In experiments on ZnS (F-43m), the band gap is 3.66 eV (zincblende, 300 K, direct). zincblende ZnS [F$\bar{4}$3m] was studied in HSEsol, where its calculated energy band gap equals 3.23 eV.
Within HSE06@PBE, Al$_{2}$Ga$_{3}$InN$_{6}$ [R3] (+1.5% equibiaxial strain in (0001)) is found to have a calculated energy band gap of 3.00 eV.
Within PBE0@PBE, Cd$_{5}$S$_{4}$Se [Cm] (+1% equibiaxial strain in (010)) is found to have a calculated energy band gap of 2.36 eV.
SnGeSi$_{2}$O$_{8}$ [P1] was studied in HSE06@PBE, where its calculated energy band gap equals 4.82 eV.
ZnMgBr$_{4}$ [P2/m] was studied in LDA, where its calculated energy band gap equals 3.00 eV.
Within GGA-PBEsol, Ti$_{2}$GeO [Cmmm] (at the lattice parameters of Ti$_{2}$SnO) is found to have a calculated energy band gap of 0.00 eV.
In the lab, SnBaO3 (phase not stated) shows a band gap of 2.99 eV (single crystal, 297 K, indirect, undoped, extrapolated absorption edge, optical absorption). Within vdW-DF2, SnBaO$_{3}$ [Imma] is found to have a calculated energy band gap of 0.39 eV.
Ta$_{2}$ScYO$_{8}$ [P2] was studied in LDA, where its calculated energy band gap equals 3.78 eV.